Simulation summary

Calculations on a nitrogen–silicon defect pair (N_O–Si_Al) in rhombohedral perovskite LaAlO3 (charge +4, C1 symmetry, local vibrational mode: the 5th highest of 5 found about its light atoms) with DFT-r2SCAN yield a share of the mode's kinetic energy (on an O 1.60 Å from the defect's Si, the 3rd highest in share of 3 such) of 0.04 and an angle of the motion from the c axis (for the defect's N) of 64 degrees.

Calculations on a phosphorus–vacancy defect pair (P_In–V_In) in ZB InP (charge -1, Cs symmetry, local vibrational mode: the highest of 10 found about its light atoms, mainly a stretch of P-P) with DFT-r2SCAN (remark: further local modes may be missing) yield a share of the mode's kinetic energy (on the defect's P) of 0.60, a share of the mode's kinetic energy (on a P 2.19 Å from the defect's P) of 0.30, a share of the mode's kinetic energy (on a P 2.28 Å from the defect's P) of 0.03 and an angle of the motion from a ⟨111⟩ direction (for the defect's P) of 11 degrees.